DFT results

compound	space group	case	theory	result
Ti2PtAu	P4/mmm	-	r²SCAN	basal-plane ρλ 6.392 10⁻¹⁶ Ω m²; c-axis resistivity–mean free path product 7.316 10⁻¹⁶ Ω m²
tetragonal MgPtCu₂	P4/mmm	-	r²SCAN	basal-plane ρλ 11.96 10⁻¹⁶ Ω m²; c-axis resistivity–mean free path product 19.34 10⁻¹⁶ Ω m²
Co2GaAl	P4/mmm	-	PBEsol	basal-plane ρλ 14.24 10⁻¹⁶ Ω m²; c-axis resistivity–mean free path product 18.43 10⁻¹⁶ Ω m²
tetragonal SrPdGa₃	I4mm	-	PBEsol	basal-plane ρλ 10.72 10⁻¹⁶ Ω m²; c-axis resistivity–mean free path product 15.86 10⁻¹⁶ Ω m²; VRH Poisson's ratio 0.313; vL (polycrystal) 4.121 km s⁻¹; transverse wave speed cT in a polycrystalline solid 2.151 km s⁻¹; elastic Debye temperature θD 263.9 K
tetragonal HfZr₂Ru₃	P4/mmm	-	PBEsol	basal-plane ρλ 16.73 10⁻¹⁶ Ω m²; c-axis resistivity–mean free path product 19.10 10⁻¹⁶ Ω m²; VRH Poisson's ratio 0.306; vL (polycrystal) 5.436 km s⁻¹; transverse wave speed cT in a polycrystalline solid 2.876 km s⁻¹; elastic Debye temperature θD 374.0 K
fcc Pt	-	+3% uniaxial strain parallel to [111]	AM05	basal-plane ρλ 3.393 10⁻¹⁶ Ω m²; c-axis resistivity–mean free path product 3.893 10⁻¹⁶ Ω m²; elastic strain energy 8.845 meV atom⁻¹; longitudinal stress in uniaxial tension (+) or compression (−) 6.598 GPa
tetragonal Hf₂Sn	I4/mmm	-	N12	basal-plane ρλ 37.96 10⁻¹⁶ Ω m²; c-axis resistivity–mean free path product 18.03 10⁻¹⁶ Ω m²
YTiRh2	P4/mmm	-	r²SCAN	basal-plane ρλ 14.74 10⁻¹⁶ Ω m²; c-axis resistivity–mean free path product 10.20 10⁻¹⁶ Ω m²
trigonal ScPd₂Mg₂	P3̄m1	-	PBEsol	basal-plane ρλ 12.68 10⁻¹⁶ Ω m²; c-axis resistivity–mean free path product 10.46 10⁻¹⁶ Ω m²; VRH Poisson's ratio 0.327; vL (polycrystal) 4.869 km s⁻¹; transverse wave speed cT in a polycrystalline solid 2.470 km s⁻¹; elastic Debye temperature θD 308.1 K
tetragonal ScIr₂In	P4/mmm	-	PBEsol	basal-plane ρλ 33.89 10⁻¹⁶ Ω m²; c-axis resistivity–mean free path product 20.81 10⁻¹⁶ Ω m²
tetragonal Nb₃Au	P4/mmm	-	r²SCAN	basal-plane ρλ 9.414 10⁻¹⁶ Ω m²; c-axis resistivity–mean free path product 7.977 10⁻¹⁶ Ω m²
tetragonal Ru₂GeAl	P4/mmm	same cell size and shape as Ru₂GeSn	r²SCAN	basal-plane ρλ 9.036 10⁻¹⁶ Ω m²; c-axis resistivity–mean free path product 10.51 10⁻¹⁶ Ω m²